Computed values

compound	space group	theory	density ρ [g/cm³]	average nearest-neighbor distance [Å]	lattice parameter along the a axis [Å]	length of lattice vector b [Å]	unit cell dimension c [Å]	cell angle beta (conventional cell) [deg]
Fe10SnSi	C2/m	r²SCAN	7.909	2.455	8.290	8.352	4.744	115.6